First-principles data

crystal  system  theory  remark  result
SiH$_2$Cl$_2$* → SiHCl$_2$* + H* on the Ni-terminated (100) surface of δ-Ni$_2$Si (b < a < c setting) with 2.9 PF$_3$/nm² preadsorbed  simulation cell of 1.05 nm² in the surface plane  rev-vdW-DF2  this method missed its lab check on clean surfaces' barriers; the layer rearranges into a higher form than its reference, and a lower one may exist; it may split as it lands  forward activation barrier from the adsorbed reactant 0.04 eV
decomposition of adsorbed CHCHCCHCHC to adsorbed CHCHCCHCH and adsorbed atomic carbon on the Rh(100) surface  -  optB88-vdW//rev-vdW-DF2  the same calculation in rev-vdW-DF2 missed its lab check  forward activation barrier from the adsorbed reactant 0.81 eV
loss of one F atom from adsorbed RuF5 to the Ru(0001) surface, leaving RuF4* and F*, at a NH precoverage of 7.9 per nm²  periodic surface cell of 1.02 square nanometres  RPBE//rev-vdW-DF2  the layer rearranges into a higher form than its reference, and a lower one may exist  forward activation barrier from the adsorbed reactant 0.54 eV; apparent activation energy relative to the gas-phase reactant -1.53 eV; ΔΔE_TS (covered − clean, each vs. gas phase) 1.03 eV
adsorbed NH$_3$ → adsorbed NH$_2$ + adsorbed H on Ir(111) bearing 2.5 Me-amd ligands per nm²  1.61 nm² cell, Me-amd: N,N'-dimethylacetamidinate  r2SCAN+rVV10//rev-vdW-DF2  the same calculation in rev-vdW-DF2 missed its lab check on clean surfaces' barriers  forward activation barrier from the adsorbed reactant 1.14 eV; reverse activation energy relative to the separately adsorbed products 1.03 eV
reaction NiCp(NO)* → Ni(Cp)* + NO* on Al/Ni-terminated NiAl(110) precovered with 3.0 (Cp) per nm²  simulation cell of 1.64 nm² in the surface plane  rev-vdW-DF2  this method missed its lab check on clean surfaces' barriers  forward activation barrier from the adsorbed reactant 0.91 eV
H$_2$* → 2 H* on the (111) facet of Al$_3$Sc, Al/Sc-terminated and precovered with 8.6 CH$_3$ per nm²  simulation cell of 1.16 nm² in the surface plane  r2SCAN+rVV10//rev-vdW-DF2  the same calculation in rev-vdW-DF2 missed its lab check on clean surfaces' barriers  forward activation barrier from the adsorbed reactant 0.57 eV; reverse activation energy relative to the separately adsorbed products 1.12 eV; apparent activation energy relative to the gas-phase reactant 0.51 eV
the reaction IrCl3* → IrCl2* + Cl* on Si-terminated IrSi(011) (axes b < a < c) precovered with 8.3 I per nm²  1.57 nm² cell  r2SCAN+rVV10//rev-vdW-DF2  the same calculation in rev-vdW-DF2 missed its lab check on clean surfaces' barriers; the layer rearranges into a higher form than its reference, and a lower one may exist; it may split as it lands; only an estimate, as no saddle converged  forward activation barrier from the adsorbed reactant 0.29 eV
Si$_2$H$_6$* → SiH$_3$SiH$_2$* + H* on the Si-terminated tetragonal MoSi$_2$(112) surface with 9.7 CO/nm² preadsorbed  simulation cell of 1.24 nm² in the surface plane  RPBE//rev-vdW-DF2  the surface itself rearranges; the layer has a lower arrangement that the search missed; the layer rearranges into a higher form than its reference, and a lower one may exist; may include a further rebuilding of the surface; a lower path may have been missed; the reactant is unbound in this method, so this means little; the top lies below the separated reactants or products  forward activation barrier from the adsorbed reactant 1.08 eV
the reaction CHNH* → HCN* + H* on Pt(111)  -  optB88-vdW//rev-vdW-DF2  the same calculation in rev-vdW-DF2 missed its lab check  forward activation barrier from the adsorbed reactant 1.37 eV
CH$_3$C(CH$_2$)NH$_2$* → CH$_2$C(CH$_2$)NH$_2$* + H* step on a η2-CuAl(001) slab with Al/Cu termination, Miller indices referred to axes b < c < a  -  r2SCAN+rVV10//rev-vdW-DF2  the same calculation in rev-vdW-DF2 missed its lab check  forward activation barrier from the adsorbed reactant 1.27 eV; apparent activation energy relative to the gas-phase reactant -0.79 eV
reaction Ti(cyclo[CCHCHCHCHCH])* → Ti* + cyclo[CCHCHCHCHCH]* on Si/Ti-terminated C54-TiSi2(131) (axes a < b < c)  -  rev-vdW-DF2  this method missed its lab check  forward activation barrier from the adsorbed reactant 1.70 eV
the reaction Al(CH3CH(CH2)CH3)2Cl* → Al(CH3CH(CH2)CH3)Cl* + CH3CH(CH2)CH3* on Al-terminated Ni2Al3(10-11)  -  r2SCAN+rVV10//rev-vdW-DF2  the same calculation in rev-vdW-DF2 missed its lab check  forward activation barrier from the adsorbed reactant 0.42 eV; apparent activation energy relative to the gas-phase reactant -1.66 eV
H loss from SiH$_2$Cl$_2$* to give SiHCl$_2$* and H* on the Si-terminated (10$\bar{1}$2) facet of TaSi$_2$ already carrying 6.5 I adatoms per nm²  simulation cell of 1.53 nm² in the surface plane  RPBE//rev-vdW-DF2  the surface itself rearranges; an adsorbed state may be short-lived; it may split as it lands; the barrier may be too high, as the path starts above the reactants' lowest state; the layer rearranges into a higher form than its reference, and a lower one may exist; the search may have missed a lower arrangement of the layer; the reactant is unbound in this method, so this means little  forward activation barrier from the adsorbed reactant 3.84 eV
dissociation of adsorbed Co(CO)$_4$ into adsorbed Co(CO)$_3$ and CO on Si-terminated CoSi$_2$(111) with 5.4 preadsorbed I atoms per nm²  simulation cell of 1.12 nm² in the surface plane  rev-vdW-DF2  this method missed its lab check on clean surfaces' barriers; the barrier may be too high, as the path starts above the reactants' lowest state  forward activation barrier from the adsorbed reactant 0.42 eV; apparent activation energy relative to the gas-phase reactant -0.87 eV
H transfer from adsorbed CH$_3$C(CH$_2$)NCH to the Ni/Si-terminated NiSi(010) surface (unit cell with b < a < c) to give CH$_2$C(CH$_2$)NCH* and H*  -  r2SCAN+rVV10//rev-vdW-DF2  the same calculation in rev-vdW-DF2 missed its lab check  forward activation barrier from the adsorbed reactant 1.04 eV
the reaction Si(CH3)2(OC(CF3)(CHC(CF3)(O)))* → hfac* + Si(CH3)2* on Cu(111)  hfac: hexafluoroacetylacetonate  r2SCAN+rVV10//rev-vdW-DF2  the same calculation in rev-vdW-DF2 missed its lab check  forward activation barrier from the adsorbed reactant 0.83 eV